Calculated properties

According to HSE06, aluminum vacancy near the Al2O3/Al0.25Ga0.75N(0001) interface (6.0 Å into Al0.25Ga0.75N from interface 1, Ga-face Al0.25Ga0.75N (0001) / Al2O3, 4-fold N coordination) (remark: one site in one model; this method missed its lab check) has a vertical level above valence band of Al0.25Ga0.75N (charge 0 to -1) of 2.23 eV, a relaxation energy after the vertical transition (charge 0 to -1) of 0.66 eV, a vertical level above valence band of Al0.25Ga0.75N (charge -1 to 0) of 1.03 eV, a relaxation energy after the vertical transition (charge -1 to 0) of 0.54 eV and a mass-weighted displacement ΔQ between the charge states (0/-1) of 1.8 amu^½ Å.

According to HSE06, a Ga vacancy near the interface of Si3N4 on the polar faces of Al0.25Ga0.75N (distance into Al0.25Ga0.75N from interface 1 of 5.8 Å, interface 1 being the metal-polar (0001) face of Al0.25Ga0.75N against Si3N4, neighbours 4 N) (remark: one site in one model; a metastable level; the defect moves or rebonds away from this site; this method missed its lab check; includes rebonding) has a vertical level above valence band of Al0.25Ga0.75N (charge +2 to +1) of 2.64 eV, a relaxation energy after the vertical transition (charge +2 to +1) of 1.64 eV and a mass-weighted displacement ΔQ between the charge states (+2/+1) of 11.1 amu^½ Å.

According to HSE06, a Ga vacancy near the interface of SiO2 on the polar faces of Al0.25Ga0.75N (distance into Al0.25Ga0.75N from interface 1 of 3.2 Å, interface 1 being the metal-polar (0001) face of Al0.25Ga0.75N against SiO2, neighbours 4 N) (remark: one site in one model; this method missed its lab check) has a vertical level above valence band of Al0.25Ga0.75N (charge 0 to -1) of 2.16 eV, a relaxation energy after the vertical transition (charge 0 to -1) of 0.59 eV, a vertical level above valence band of Al0.25Ga0.75N (charge -1 to 0) of 0.98 eV, a relaxation energy after the vertical transition (charge -1 to 0) of 0.58 eV and a mass-weighted displacement ΔQ between the charge states (0/-1) of 2.1 amu^½ Å.